DFT results

Q: What does LDA give for a Zn-for-Pb substitution (ZnPb) in pyrite-type PbO2 (25% Zn)?
A: The net spin magnetisation per cell is 2.016 μ_B and the maximum local spin moment is 0.355 μ_B.

Task: estimate the HSE06 result for a Br-for-O substitution (BrO) (4-fold site) in hexagonal La2O3 [P-3m1] (1 in 27) (remark: doubtful).
Answer: net spin magnetisation per cell 1 μ_B

Q: What does HSE06 give for a neutral O monovacancy (VO) in iridium indium oxide (IrIn8O8) [I4/mmm] (34-atom cell)?
A: The net spin magnetisation per cell is 0.000 μ_B and the maximum local spin moment is 0.000 μ_B.

Task: estimate the PBEsol result for a neutral Br monovacancy (VBr) (5-fold site) in rubidium copper bromide (RbCu2Br3) [Cmcm] (24-atom cell).
Answer: net spin magnetisation per cell 0.926 μ_B and maximum local spin moment 0.111 μ_B